Simulation summary

Calculations on the reaction Hf(NMe2)4 → Hf(NMe2)3* + NMe2* (Hf(NMe2)4 = tetrakis(dimethylamido)hafnium) at a full inhibitor layer of aniline (bound by aniline → C6H6N* + ½ H2; 2.7 per nm²), less one molecule per cell, on bare W(110) surface (simulation cell cross-section 1.48 nm²) with optB88-vdW//r²SCAN+rVV10 (remark: not checked against measurements; from a constrained structure, not a true saddle) yield an apparent activation energy relative to the separated reactants of 0.34 eV, an activation barrier relative to the adsorbed state of 1.52 eV and a change in transition-state energy due to the inhibitor (inhibited − uninhibited, most favorable site on each) of 3.30 eV.
Calculations on iodoethane adsorbed on clean TiN(100) surface (simulation cell cross-section 1.16 nm²) with RPBE//r²SCAN+rVV10 (remark: not checked against measurements) yield a molecular adsorption energy (negative if bound) of 0.19 eV.